Computed values

Mn2AlO2F3 (space group P-4m2)
functional: r2SCAN+U
theoretical density: 4.17 g/cm3
formation energy with respect to competing phases: 193 meV per atom

HfMoO4 (space group I41/a)
functional: r2SCAN+U
theoretical density: 8.96 g/cm3
formation energy with respect to competing phases: 49 meV per atom

Zn2ZrGeN4 (space group Pc)
functional: DFT (r2SCAN)
theoretical density: 5.83 g/cm3
formation energy with respect to competing phases: 56 meV per atom
E_coh: 4.63 eV per atom

Nb3MnP4 (space group P-6m2)
functional: r2SCAN+rVV10
theoretical density: 6.16 g/cm3
formation energy with respect to competing phases: 14 meV per atom
E_coh: 5.72 eV per atom
electronic DOS g(EF): 0.27 per eV per atom